formula & space group & case & theory & remark & highest phonon wavenumber at q = 0 (without LO–TO splitting) [cm⁻¹] \\
\hline
monoclinic C$_{10}$H$_{4}$Br$_{4}$N$_{2}$ & No. 9 & at 6 GPa & r2SCAN+D3(BJ) & without LO-TO splitting & 3274 \\